formula & space group & functional & result \\
\hline
Sr$_3$LaP$_3$ & No. 161 & r²SCAN & ε$_{elec}$ from r2SCAN 8.58 \\
PtGe$_2$ & No. 58 & G0W0@r2SCAN & G0W0 quasiparticle lifetime of electrons 2 eV above the Fermi level 10.6 fs; electron λ$_{inel}$ (2 eV, G₀W₀) 8.5 nm; electron λ$_{inel}$ (5 eV, G₀W₀) 2.6 nm; G0W0 hole lifetime at 2 eV 6.0 fs; hot-hole inelastic mean free path λ$_h$ at 2 eV from one-shot GW 2.9 nm \\